Simulation summary

Q: What does DFT-PBEsol give for Bi3InS6 [Cmc2_1]?
A: The calculated widest gap near the Fermi level is 1.417 eV and the calculated gap between filled and empty levels is 1.417 eV.

Q: What does DD-r²SCANH give for ordered YSc0.5Al0.5N2 [I-4]?
A: The calculated widest gap near the Fermi level is 3.715 eV and the calculated gap between filled and empty levels is 3.715 eV.